Within PBEsol, the Σ25 (534)[11-2] symmetric tilt grain boundary in diamond-cubic Si (remark: not checked against measurements) is found to have an EGB of 0.738 J m⁻².
Within RPBE, the symmetrical tilt grain boundary (40-45)[1-210] in hcp ruthenium (remark: the same calculation in r2SCAN missed its lab check) is found to have an EGB of 1.615 J m⁻².
Within PBEsol, the Σ3 [1-10] asymmetric tilt grain boundary with boundary planes (55-4) and (-1-18) in bcc W (remark: the same calculation in r2SCAN missed its lab check) is found to have an EGB of 1.450 J m⁻².
Within PBEsol, the (-131) twin boundary of monoclinic HfO2 (remark: not checked against measurements) is found to have an EGB of 1.297 J m⁻².
the Σ3 (111)[1-10] symmetric tilt grain boundary in rock-salt MgO was studied in PBEsol (remark: not checked against measurements), where its EGB equals 0.661 J m⁻².
the Σ31 (651)[-111] symmetric tilt grain boundary in bcc Mo was studied in r2SCAN (remark: this method missed its lab check), where its EGB equals 1.801 J m⁻² and its excess volume per unit area equals 0.21 Å.
the Σ5 (110)/(7-10)[001] asymmetric tilt grain boundary in fcc Al was studied in r2SCAN (remark: this method missed its lab check), where its EGB equals 0.696 J m⁻² and its excess volume per unit area equals 0.48 Å.
Within r2SCAN, the Σ21 (4-21)[11-2] symmetric tilt grain boundary in fluorite NiSi2 (remark: not checked against measurements) is found to have an EGB of 1.07 J m⁻² and an excess volume per unit area of 0.26 Å.
Within r2SCAN, the Σ = 3 (55-4)_1/(-1-18)_2 asymmetrical [1-10] tilt boundary in b.c.c. niobium (remark: this method missed its lab check) is found to have an EGB of 0.588 J m⁻² and an excess volume per unit area of 0.07 Å.
Within r2SCAN, the (1 0 11)[010] symmetric tilt GB in C11b-structure MoSi2 (remark: not checked against measurements) is found to have an EGB of 2.249 J m⁻² and an excess volume per unit area of 0.35 Å.
Within r2SCAN, the Σ59 (7-13)[11-2] symmetric tilt grain boundary in CsCl-type RhAl (remark: not checked against measurements) is found to have an EGB of 1.704 J m⁻² and an excess volume per unit area of 0.49 Å.
the Σ = 9 (5 5 11)_1/(1 1 13)_2 asymmetrical tilt boundary about [1-10] in f.c.c. rhodium was studied in PBEsol (remark: the same calculation in r2SCAN missed its lab check; may depend on the cell's size), where its EGB equals 1.295 J m⁻².
the asymmetric 26.5° grain boundary (7 -12 4)/(-13 -6 2) (Σ19) in CsCl-type RuAl was studied in RPBE (remark: not checked against measurements), where its EGB equals 1.16 J m⁻².
the (10-13)[1-210] symmetric tilt grain boundary in AlB2-type TiB2 was studied in RPBE (remark: not checked against measurements), where its EGB equals 2.491 J m⁻².
the Σ5 (310)[001] symmetric tilt grain boundary in β-Sn was studied in r2SCAN (remark: this method missed its lab check; r2SCAN puts another bulk phase lower; a lower structure may exist; may depend on the cell's size; the boundary is a wide layer), where its EGB equals 0.269 J m⁻² and its excess volume per unit area equals 0.30 Å.
Within r2SCAN, the Σ41 (910)[001] symmetric tilt grain boundary in fcc Ir (remark: this method missed its lab check) is found to have an EGB of 1.833 J m⁻² and an excess volume per unit area of 0.33 Å.